When interstitial C at the Σ3 (111)[1-10] symmetric tilt grain boundary in CsCl-type RuAl (1.62 solute atoms per nm²) is calculated with PBEsol (remark: not checked against measurements; the solute's site lies off the boundary plane), the ΔE_seg, most stable site, referenced to the like site in bulk RuAl (negative for binding) is 0.28 eV.